Computed values

| formula | space group | case | method | ΔE vs. R3 order [meV atom⁻¹] |
|---|---|---|---|---|
| ordered Ga0.5Al1.5O3 | R-3, rhombohedral | ordered R-3 structure with 12% unlike-atom pairs | MACE-MPA-0 (machine-learned potential) | 2.711 |